Simulation summary

monoclinic HfTiPt<sub>2</sub>Se<sub>8</sub> in P2/m
functional: MS-B86bl
density of states within about 0.4 eV of the Fermi level: 0.201 states/eV per atom

trigonal HfTa<sub>2</sub>Cr<sub>8</sub>Al in P3m1, Zr-for-Ta substitution (next to 12 Cr, 3 Hf and 1 Ta), 1 in 6
functional: optPBE-vdW
density of states within about 0.4 eV of the Fermi level: 0.849 states/eV per atom

RhBi4 in C2/m, neutral N interstitial, 30-atom cell
functional: GGA-PBEsol
density of states within about 0.4 eV of the Fermi level: 0.505 states/eV per atom

L12 TiPd<sub>3</sub>
functional: DFT-LDA
remark: doubtful: the average over energy may be far from the value at the Fermi level itself, and can even change the other way
density of states within about 0.4 eV of the Fermi level: 0.916 states/eV per atom

trigonal Ru<sub>3</sub>Ir<sub>2</sub>Co<sub>5</sub> in P3m1, Fe-for-Co substitution (site 1 of 5), 20% Fe
functional: GGA-PBEsol
density of states within about 0.4 eV of the Fermi level: 1.123 states/eV per atom
spin polarisation near the Fermi level: -15.20 %
largest spin moment on one atom: 2.600 μB

hexagonal Mg<sub>4</sub>IrRhGe<sub>2</sub> in P-6m2, Al-for-Ge substitution (next to 3 Ir), 1 in 8
functional: r²SCAN
density of states within about 0.4 eV of the Fermi level: 0.328 states/eV per atom

hexagonal Hf<sub>3</sub>Ti<sub>7</sub>Ga<sub>3</sub>Sb<sub>3</sub> in P-62m, neutral Sb interstitial, 32-atom cell
functional: HSE
density of states within about 0.4 eV of the Fermi level: 0.421 states/eV per atom

orthorhombic Ta<sub>4</sub>Ga<sub>2</sub>C in Pbam
functional: GGA-PBEsol
density of states within about 0.4 eV of the Fermi level: 0.500 states/eV per atom
shear modulus (Hill average): 115.9 GPa
Young's modulus (Hill average): 291.5 GPa
Poisson's ratio (Hill average): 0.258
longitudinal speed of sound in a polycrystal: 5.148 km/s
transverse speed of sound in a polycrystal: 2.940 km/s

rhombohedral Ca<sub>4</sub>RhAu<sub>3</sub> in R-3m, neutral Rh-on-Au antisite (14-fold site), 32-atom cell
functional: HSE
density of states within about 0.4 eV of the Fermi level: 0.360 states/eV per atom

tetragonal ZrIrIn<sub>5</sub> in P4/mmm, neutral vacancy on the Ir sublattice, 28-atom cell
functional: r2SCAN+SOC
density of states within about 0.4 eV of the Fermi level: 0.416 states/eV per atom

monoclinic Ta<sub>2</sub>Nb<sub>3</sub>Ru<sub>5</sub> in P2/m
functional: GGA-PBEsol
density of states within about 0.4 eV of the Fermi level: 0.615 states/eV per atom

rhombohedral Zr<sub>3</sub>TiIn<sub>3</sub>Se<sub>8</sub> in R-3m, neutral Se-on-Zr antisite, 30-atom cell
functional: HSE
density of states within about 0.4 eV of the Fermi level: 0.267 states/eV per atom

orthorhombic MoReS<sub>2</sub>Te<sub>2</sub> in Imm2
functional: r²SCAN
density of states within about 0.4 eV of the Fermi level: 0.414 states/eV per atom

FeCoAl2 in Pmma, Sn substituting for Al (next to 2 Co and 6 Fe), 1 in 16
functional: r²SCAN
remark: doubtful: the cells may be in different spin or electronic states, so their differences needn't come from the stated change
density of states within about 0.4 eV of the Fermi level: 0.455 states/eV per atom
spin polarisation near the Fermi level: -10.40 %
net spin moment of the cell: 0.281 μB
largest spin moment on one atom: 2.158 μB

tetragonal SrAu<sub>2</sub>Ag<sub>2</sub> in I4/mmm
functional: rev-vdW-DF2
density of states within about 0.4 eV of the Fermi level: 0.340 states/eV per atom

tetragonal MnPd<sub>2</sub>Ga in P4/mmm, neutral Pd-on-Ga antisite, 32-atom cell
functional: r²SCAN
density of states within about 0.4 eV of the Fermi level: 0.353 states/eV per atom
spin polarisation near the Fermi level: -31.17 %
net spin moment of the cell: 36.56 μB
largest spin moment on one atom: 4.138 μB

orthorhombic Sc<sub>4</sub>SbTe<sub>3</sub> in Cmmm, Sn-for-Sb substitution, 1 in 4
functional: r2SCAN+SOC
density of states within about 0.4 eV of the Fermi level: 0.650 states/eV per atom

tetragonal Ta<sub>3</sub>Mn in P4/mmm, Hf-for-Ta substitution (13-fold site), 1 in 24
functional: r2SCAN+SOC
density of states within about 0.4 eV of the Fermi level: 0.699 states/eV per atom

Pt3O4 in Pm-3n
functional: GGA-PBEsol
density of states within about 0.4 eV of the Fermi level: 0.699 states/eV per atom

MgFeNi2C in P4/mmm, No. 123
functional: WC
density of states within about 0.4 eV of the Fermi level: 0.737 states/eV per atom
spin polarisation near the Fermi level: -8.18 %
largest spin moment on one atom: 0.398 μB

trigonal PtSSe in P-3m1, Ga-for-Pt substitution, 1 in 8
functional: rev-vdW-DF2
density of states within about 0.4 eV of the Fermi level: 0.220 states/eV per atom

NbSn<sub>2</sub>S<sub>6</sub>, 2D slab
functional: DFT-LDA
density of states within about 0.4 eV of the Fermi level: 0.253 states/eV per atom

Cu4ZnAl3 in Pmma, neutral Zn vacancy, 32-atom cell
functional: rMS-RPBEl
density of states within about 0.4 eV of the Fermi level: 0.218 states/eV per atom

hexagonal TaMo<sub>3</sub>Se<sub>6</sub>Te<sub>2</sub> in P-6m2, In-for-Mo substitution (site 1 of 2), 1 in 12
functional: r2SCAN+D3(BJ)
remark: doubtful: the cells may differ in a second way, such as a distortion that only some of them made, so their differences needn't come from the stated change
density of states within about 0.4 eV of the Fermi level: 0.403 states/eV per atom

trigonal Ca<sub>2</sub>Pd<sub>9</sub>Sb<sub>4</sub> in P-3m1, Y-for-Ca substitution, 16.7% Y
functional: GGA-PBEsol
density of states within about 0.4 eV of the Fermi level: 0.479 states/eV per atom

RuPt12Pd3 in P4/mmm, neutral C interstitial, 32-atom cell
functional: MS0
density of states within about 0.4 eV of the Fermi level: 1.397 states/eV per atom

IrPt3 in Pm-3m, neutral Ir vacancy, 32-atom cell
functional: r²SCAN
density of states within about 0.4 eV of the Fermi level: 1.413 states/eV per atom

cubic Mg<sub>7</sub>TiH<sub>16</sub> in Fm-3m, neutral Ti interstitial, 24-atom cell
functional: BLYP
density of states within about 0.4 eV of the Fermi level: 0.144 states/eV per atom
net spin moment of the cell: 0.515 μB
largest spin moment on one atom: 0.353 μB

VWS3Se in P3m1, P_S (site 1 of 6), site fraction 1/18
functional: r2SCAN+D3(BJ)
density of states within about 0.4 eV of the Fermi level: 0.245 states/eV per atom
spin polarisation near the Fermi level: -30.87 %
net spin moment of the cell: 5.818 μB
largest spin moment on one atom: 0.980 μB

L1₂-ordered Pt<sub>3</sub>Ag, Ga-for-Pt substitution, 16.7% Ga
functional: r2SCAN+rVV10
density of states within about 0.4 eV of the Fermi level: 0.524 states/eV per atom

ZrMo<sub>2</sub>Se<sub>4</sub>Te<sub>2</sub>, neutral vacancy on the Mo sublattice (next to 3 Se and 3 Te) in a sheet, 27-atom cell
functional: HSE
density of states within about 0.4 eV of the Fermi level: 0.245 states/eV per atom

Sr2CaAg2 in P4/mbm, neutral Ca vacancy, 30-atom cell
functional: r²SCAN
density of states within about 0.4 eV of the Fermi level: 0.644 states/eV per atom